Simulation summary

We ran DD-r2SCANH on Li$_{3}$PSe$_{4}$ (space group P$\bar{4}$3m, No. 215) (constrained to the Li$_{3}$PS$_{4}$ lattice) and found that its calculated E$_{gap}$ is 3.86 eV.
We ran GW (G0W0@HSE06) on Ag4S3O3 (space group P1) (remark: doubtful) and found that its calculated E$_{gap}$ is 0.98 eV.
We ran AM05 on NbMo$_{7}$ (space group P4/mmm, No. 123) and found that its calculated E$_{gap}$ is 0.00 eV.
We ran HSE06 on BaAg2HfSe3S (space group P1) (remark: doubtful: the cells may differ in a second way, such as a distortion that only some of them made, so their differences needn't come from the stated change) and found that its calculated E$_{gap}$ is 1.91 eV.
When Cu$_{2}$InBS$_{4}$ (space group I$\bar{4}$, No. 82) is calculated with PBEsol, the calculated E$_{gap}$ is 1.22 eV.
We ran LDA+SOC on GeSi$_{5}$ (space group Imm2, No. 44) (+3% [001] uniaxial strain) and found that its calculated E$_{gap}$ is 0.24 eV.
When RbAgCl$_{2}$ (space group P4/nmm, No. 129) is calculated with MS-B86bl, the calculated E$_{gap}$ is 2.47 eV.
We ran HSE06 on AgCl6IrK2 (space group P-3m1, No. 164) and found that its calculated E$_{gap}$ is 3.48 eV.
When HfNiBi (space group F-43m) (+1.5% biaxial strain in the (110) plane) is calculated with HSE06, the calculated E$_{gap}$ is 0.00 eV.
When ZrAuIn (space group F$\bar{4}$3m, No. 216) (-0.75% isotropic strain within the (111) plane) is calculated with HSE06, the calculated E$_{gap}$ is 0.67 eV.
When Rb$_{2}$BeO$_{2}$ (space group I4/mmm, No. 139) (constrained to the K$_{2}$BeO$_{2}$ lattice) is calculated with HSE06, the calculated E$_{gap}$ is 4.45 eV.
We ran PBEsol on MgCuP (space group F$\bar{4}$3m, No. 216) and found that its calculated E$_{gap}$ is 0.81 eV.
When Ba$_{2}$Nb$_{2}$O$_{7}$ (space group C2/m, No. 12) is calculated with vdW-DF-cx, the calculated E$_{gap}$ is 4.32 eV.
When HfIrBi (space group F-43m) (on the lattice of HfCoBi) is calculated with HSE06, the calculated E$_{gap}$ is 1.31 eV.
We ran PBEsol on BaAgSnSb (space group Cmcm, No. 63) and found that its calculated E$_{gap}$ is 0.00 eV.
When ordered In$_{0.2}$Ga$_{0.6}$Al$_{0.2}$Sb (space group R3m, No. 160) (-2% isotropic strain within the (0001) plane) is calculated with HISS, the calculated E$_{gap}$ is 0.99 eV.